First-principles data

Calculations on a complex of sulfur incorporated on the oxygen sublattice and a zinc-site vacancy in wurtzite zinc oxide [P6$_{3}$mc] (charge +1, spin 1/2, about C1 symmetry, nucleus: Zn with 3 O at 1.95 to 1.96 Å and 1 S at 2.42 Å, 2.42 Å from the atom with the most spin) with r2SCAN on HSE06 geometries yield a C$_{Q}$(⁶⁷Zn) of 23.2 MHz and an atomic spin population (Voronoi partitioning) of 0.009 electrons.